Simulation summary

(111)-oriented silicon in which every top surface atom carries one H atom, etch step (*Si)GeH3 + HF(g) + H2O(g) → *SiH + GeH3F(g) + H2O(g) (HF breaking the last Ge-Si back bond, with H2O as the proton's relay), lateral cell size: 1.15 nm²
functional: r2SCAN+rVV10
remark: the saddle covers only part of the step
change in the cell's outward dipole (at the transition state, from the surface before the step): 0.23 e Å
Hirshfeld charge of the reacting Si atom (at the transition state): -0.09 e
Hirshfeld charge of the reacting Ge atom (at the transition state): 0.33 e
Hirshfeld charge of the reacting F atom (at the transition state): -0.18 e
Hirshfeld charge of the reacting O atom (at the transition state): -0.11 e